{"compound": "(11-20) ordered CaAuP0.5Sb0.5 surface", "space_group": "P3m1", "system": "8.9 Å thick film", "method": "rev-vdW-DF2", "ionization potential [eV]": 4.10}
{"compound": "(100) TiCuGeSi surface", "space_group": "P4/nmm", "system": "9.0 Å thick film", "method": "HSE06 hybrid DFT", "work function φ [eV]": 4.61}
{"compound": "(010) Ag2GeSSe2 surface", "space_group": "Cmc2_1", "system": "10.7 Å thick film", "method": "r2SCAN meta-GGA", "ionization potential [eV]": 5.64}
{"compound": "Nb4IrPd3Si4", "space_group": "Pm", "system": "neutral C interstitial, 24-atom cell", "method": "HSE06 hybrid DFT", "mean density of states in a window of roughly ±0.4 eV centred on E_F [states/eV per atom]": 0.374}
{"compound": "ordered Sn0.25Ge0.75", "space_group": "R3m", "system": "neutral interstitial tin, 32-atom simulation cell", "method": "r2SCAN meta-GGA", "mean density of states in a window of roughly ±0.4 eV centred on E_F [states/eV per atom]": 0.146}
{"compound": "YSeO3F", "space_group": "P2_1/c", "system": "phosphorus atom occupying an oxygen lattice site (3-fold site), 1 of 12 replaced", "method": "HISS", "remark": "doubtful: the result may have an error that comes from the set-up or the analysis", "largest local spin magnetic moment μ_spin [μ_B]": 0.425}
{"compound": "strontium silver copper antimonide (Sr2AgCu3Sb4)", "space_group": "P-4m2", "system": "neutral copper monovacancy (5-fold site), 30-atom supercell, elemental reference states", "method": "r²SCAN+SOC", "remark": "doubtful: it includes the strain energy of another functional's geometry", "E_form [eV]": 0.23}
{"compound": "Al3BN2P2", "space_group": "P3m1", "system": "neutral interstitial oxygen atom, 32-atom supercell, elemental reference states", "method": "DFT (PBEsol)", "E_form [eV]": -2.52}
{"compound": "La2Au6Al", "space_group": "P-3m1", "system": "neutral Au-on-La antisite, 27-atom cell, from the pure elements", "method": "HSE06 hybrid DFT", "remark": "doubtful: it includes the strain energy of another functional's geometry", "E_form [eV]": 3.26}
{"compound": "scandium nickel boride (ScNi2B)", "space_group": "P3_212", "system": "copper atom occupying a nickel lattice site, 1 of 18 replaced", "method": "r2SCAN meta-GGA", "a-axis length [angstrom]": 4.850, "c lattice constant [angstrom]": 7.124, "doped-site bond distance d_avg, averaged over the 2 nearest neighbours [angstrom]": 1.987, "relative change in mean atomic volume [%]": 0.440}
{"compound": "titanium oxide (TiO2)", "space_group": "P6_3/mmc", "method": "evGW0@r²SCAN", "computed E_gap [eV]": 6.48, "measured": "TiO2 (anatase, I41/amd): band gap = 3.2 eV (bulk value)"}
{"compound": "lithium iridium oxide (Li4IrO5)", "space_group": "I4/m", "system": "(110) slab, 9.4 Å thick film", "method": "HSE06 hybrid DFT", "mean density of states in a window of roughly ±0.2 eV centred on E_F [states/eV per atom]": 0.261}
{"compound": "In5Al2As6Sb", "space_group": "Cm", "system": "neutral arsenic on the aluminum site (next to 4 As), 28-atom supercell, elemental reference states", "method": "r²SCAN+rVV10", "remark": "doubtful: it includes the strain energy of another functional's geometry", "E_form [eV]": 2.40}
{"compound": "CaIrNiP2", "space_group": "I-4m2", "method": "r2SCAN meta-GGA", "mean density of states in a window of roughly ±0.4 eV centred on E_F [states/eV per atom]": 0.581}
{"compound": "V3Ni5", "space_group": "Pbam", "method": "HISS", "mean density of states in a window of roughly ±0.4 eV centred on E_F [states/eV per atom]": 0.607}
{"compound": "NbMo11Al4", "space_group": "I-42m", "system": "neutral Mo vacancy (site 3 of 3), 32-atom cell", "method": "r2SCAN meta-GGA", "mean density of states in a window of roughly ±0.4 eV centred on E_F [states/eV per atom]": 0.517}
{"compound": "calcium manganese selenide (Ca5MnSe6)", "space_group": "C2/m", "system": "neutral interstitial selenium, 36-atom supercell, elemental reference states", "method": "r2SCAN meta-GGA", "E_form [eV]": 1.75}
{"compound": "CeMnFeGe2", "space_group": "I-4m2", "method": "DFT-LDA", "computed E_gap [eV]": 0.00}
{"compound": "ordered Ta0.75Nb0.25Mo", "space_group": "P4/mmm", "system": "titanium atom occupying a niobium lattice site, 1 of 4 replaced", "method": "DFT (PBEsol)", "substitution energy [eV]": 0.11}
{"compound": "Ir2ZnAl intermetallic", "space_group": "Fm-3m", "system": "(110) slab, 8.5 Å thick film", "method": "HSE06 hybrid DFT", "computed E_gap [eV]": 0.00}
{"compound": "Sc3Pd2Zn7 intermetallic", "space_group": "C2/m", "system": "neutral scandium monovacancy (15-fold site), 36-atom supercell, elemental reference states", "method": "DFT (PBEsol)", "E_form [eV]": 1.71}
{"compound": "zirconium niobium carbide (Zr6NbC7)", "space_group": "R-3m", "system": "hafnium atom occupying a zirconium lattice site (site 1 of 3), 1 of 18 replaced", "method": "HSE06 hybrid DFT", "mean density of states in a window of roughly ±0.4 eV centred on E_F [states/eV per atom]": 0.158}
{"compound": "hafnium tantalum carbide (Hf2Ta2C3)", "space_group": "R3m", "system": "(11-20) slab, 6.4 Å thick film", "method": "HSE06 hybrid DFT", "mean density of states in a window of roughly ±0.2 eV centred on E_F [states/eV per atom]": 0.395}
{"compound": "CrPd4", "space_group": "I4/m", "system": "(001) surface, 7.7 Å film", "method": "r²SCAN+rVV10", "remark": "not the ground state; doubtful: it includes the strain energy of another functional's geometry", "surface energy σ [J m-2]": 2.03}
{"compound": "Ga5SiP2As3Sb", "space_group": "P1", "system": "close dopant pair", "method": "DFT (PBEsol)", "binding energy E_b of the defect pair (negative for attraction) [eV]": -0.064}
{"compound": "CaAu2Zn2Ga2 intermetallic", "space_group": "R-3m", "system": "aluminum atom occupying a zinc lattice site, 1 of 8 replaced", "method": "r2SCAN meta-GGA", "mean density of states in a window of roughly ±0.4 eV centred on E_F [states/eV per atom]": 0.350}
{"compound": "Cu2SiSe2S", "space_group": "Cmc2_1", "method": "HSE06 hybrid DFT", "average nearest-neighbor distance around Se (CN = 4) [angstrom]": 2.389}
{"compound": "ordered In0.8Al0.2As", "space_group": "I-4", "method": "MS-B86bl", "computed maximum gap around the Fermi energy [eV]": 0.352, "computed ε(lowest unoccupied) − ε(highest occupied) [eV]": 0.352}
{"compound": "delafossite LaCuO2", "space_group": "R-3m", "system": "As substituting for Cu, 1 in 8", "method": "AM05", "net magnetic moment of the simulation cell (spin only) [μ_B]": 2}
{"compound": "ordered In0.625Ga0.375P", "space_group": "R3m", "system": "aluminum atom occupying a gallium lattice site (site 1 of 3), 11.1% Al doping", "method": "r²SCAN+D4", "computed maximum gap around the Fermi energy [eV]": 1.089, "computed ε(lowest unoccupied) − ε(highest occupied) [eV]": 1.089}
{"compound": "palladium selenide (Pd5Se8)", "space_group": "I-4m2", "system": "neutral interstitial selenium, Pd-rich limit, 26-atom supercell", "method": "DFT-LDA", "remark": "doubtful: it includes the strain energy of another functional's geometry", "E_form [eV]": 0.29}
{"compound": "V", "system": "slab model of the (0001) surface, ~11 Å thick, outermost V replaced by Mn", "method": "HSE06 hybrid DFT", "mean density of states in a window of roughly ±0.2 eV centred on E_F [states/eV per atom]": 0.878}